Computed values

LiVO2 (lithium vanadium oxide) in R-3m, (11-20) surface, thickness t = 4.1 Å; PET-MAD-S 1.6 (machine-learned potential); γ_surf: 1.65 J/m^2
ordered Al0.2Sc0.8N in I4/m, (100) surface, thickness t = 6.9 Å; r²SCAN; γ_surf: 1.70 J/m^2
intermetallic Ca2MgPdZn in Imm2, (100) surface, thickness t = 6.5 Å; PBEsol; γ_surf: 0.86 J/m^2
ScInS3 (scandium indium sulfide) in Cm, (010) surface, thickness t = 7.6 Å; LDA (remark: doubtful: it includes the strain energy of another functional's geometry); γ_surf: 0.64 J/m^2
magnesium monoxide in Fm-3m, (001) surface, thickness t = 10.4 Å; r²SCAN; γ_surf: 1.10 J/m^2; vs experimental value: surface energy 1.2 J/m² ((001) face, extrapolated to 0 K)
aluminium antimonide in I-4m2, (100) surface, thickness t = 8.2 Å; PW91 (remark: doubtful: it includes the strain energy of another functional's geometry); γ_surf: 0.51 J/m^2
ordered AlP0.5As0.5 in R3m, (11-20) surface, thickness t = 3.9 Å; PBEsol; γ_surf: 0.73 J/m^2
intermetallic Cu2NiSn in Cmcm, (001) surface, thickness t = 6.5 Å; PBE; γ_surf: 1.01 J/m^2
hexagonal trilithium phosphide in P63/mmc, (11-20) surface, thickness t = 8.5 Å; PBE; γ_surf: 0.69 J/m^2
Nb in Im-3m, (001) surface, 16.5 Å film; PBEsol (remark: doubtful: it includes the strain energy of another functional's geometry); γ_surf: 2.56 J/m^2; vs experimental value: Nb (Im-3m): mean surface energy 2.1 J/m² (high temperature, near melting point)
ordered Sc0.5Ga0.5N in Pmc21, (010) surface, thickness t = 5.9 Å; PBE (remark: doubtful: it includes the strain energy of another functional's geometry); γ_surf: 1.60 J/m^2
InGaNSb in P3m1, (11-20) surface, thickness t = 3.9 Å; r²SCAN (remark: doubtful: it includes the strain energy of another functional's geometry); γ_surf: 0.21 J/m^2
palladium monosilicide in P4/nmm, (001) surface, thickness t = 5.0 Å; PBEsol (remark: doubtful: it includes the strain energy of another functional's geometry); γ_surf: 1.25 J/m^2
ordered NiGe0.5Si0.5 in P21/m, (010) surface, thickness t = 5.1 Å; LDA (remark: doubtful: it includes the strain energy of another functional's geometry); γ_surf: 2.00 J/m^2
WC-type molybdenum monophosphide, (11-20) surface, thickness t = 4.8 Å; PBEsol (remark: doubtful: it includes the strain energy of another functional's geometry); γ_surf: 2.58 J/m^2
intermetallic CoTi in Pm-3m, (110) surface, thickness t = 6.2 Å; PET-OMat-S (machine-learned potential); γ_surf: 1.76 J/m^2
FeNiB2 in Pmn21, (100) surface, 4.6 Å film; LDA (remark: doubtful: it includes the strain energy of another functional's geometry); γ_surf: 3.70 J/m^2
HfTiN (hafnium titanium nitride) in Cmmm, (100) surface, thickness t = 3.5 Å; revPBE (remark: doubtful: it includes the strain energy of another functional's geometry); γ_surf: 2.09 J/m^2
fluorite-type AuGa2, (111) surface, thickness t = 7.0 Å; PET-OMAD-S (machine-learned potential); γ_surf: 0.65 J/m^2
ordered GaP0.5As0.5 in P3m1, (11-20) surface, thickness t = 7.8 Å; PBEsol; γ_surf: 0.66 J/m^2
B5N2P3 in Imm2, (010) surface, thickness t = 22.2 Å; PET-OMat-S+D3(BJ) (machine-learned potential); γ_surf: 2.27 J/m^2
AlBNSb in R3m, (11-20) surface, 5.1 Å film; LDA (remark: doubtful: it includes the strain energy of another functional's geometry); γ_surf: 0.83 J/m^2
In4GaAlN6 (indium gallium aluminum nitride) in Cm, (010) surface, thickness t = 15.3 Å; r²SCAN; γ_surf: 1.67 J/m^2
Ta3Ge4Si2 in C2, (001) surface, thickness t = 6.7 Å; r²SCAN (remark: doubtful: it includes the strain energy of another functional's geometry); γ_surf: 2.18 J/m^2
beta-cristobalite SiO2 in I-42d, (110) surface, 8.9 Å film; PET-OMAD-S (machine-learned potential); γ_surf: 2.00 J/m^2; vs experimental value: SiO2 (amorphous): mean surface energy 0.259 J/m² (296 K, surface enthalpy, dried precipitated silica gel, heat of solution calorimetry)
CoNiSi2 in Pmc21, (010) surface, 11.7 Å film; PBE; γ_surf: 2.93 J/m^2
γ-copper monochloride, (110) surface, thickness t = 17.3 Å; PBE+D3(BJ) (remark: doubtful: it includes the strain energy of another functional's geometry); γ_surf: 0.13 J/m^2
2-manganese tetraphosphide, (010) surface, thickness t = 10.8 Å; r²SCAN (remark: doubtful: it includes the strain energy of another functional's geometry); γ_surf: 1.01 J/m^2
beta-FeB in Pnma, (001) surface, 5.9 Å film; PBE (remark: doubtful: it includes the strain energy of another functional's geometry); γ_surf: 2.73 J/m^2
wurtzite gallium mononitride in P63mc, (10-10) surface, thickness t = 8.4 Å; PET-MAD-S 1.6 (machine-learned potential); γ_surf: 1.83 J/m^2
intermetallic Ti2Ga in P63/mmc, (10-10) surface, thickness t = 15.5 Å; PBEsol; γ_surf: 2.35 J/m^2
wolframite-type scandium orthotantalate, (010) surface, thickness t = 5.7 Å; PBEsol; γ_surf: 0.92 J/m^2